Formula	Space group	System	Functional	WF [eV]
Nb₄Pd₅ intermetallic	No. 139	(100)-oriented surface	DFT (r2SCAN)	4.24
molybdenum boride (Mo₃B)	No. 63	(130)-oriented surface	DFT (r2SCAN)	4.63
palladium germanide (Pd₃Ge)	No. 140	(101)-oriented surface	r2SCAN+rVV10	4.92
DyTcFe intermetallic	No. 74	(123)-oriented surface	DFT (r2SCAN)	3.27
thorium niobium silicide (ThNbSi₃)	No. 194	(10-12)-oriented surface	DFT (r2SCAN)	4.00
Cu₃AsS₄	No. 215	(110)-oriented surface	DFT (r2SCAN)	5.44
copper arsenide (CuAs)	No. 194	(10-10)-oriented surface	DFT (r2SCAN)	4.78
Co₂Ga₃ intermetallic	No. 164	(0001)-oriented surface, no spin	DFT (LDA)	4.82
Ba6SnO2	C2/m	(111) surface	r2SCAN+rVV10	2.44
thallium hafnium telluride (TlHfTe₂)	No. 166	(0001)-oriented surface	r2SCAN+rVV10	2.85
HfNi₂ZnAl₄ intermetallic	No. 139	(116)-oriented surface, no spin	DFT (r2SCAN)	4.22
GdSn	Cmcm	(001) surface	DFT (r2SCAN)	3.57